DFT results

HSE06 predicts that cobalt-site copper in RbCoF₃ (rubidium cobalt fluoride) (P4/mmm) (1 of 6 replaced) (remark: doubtful) has a net spin magnetisation per cell of 4 μB and a largest single-site spin moment (m_max) of 2.784 μB.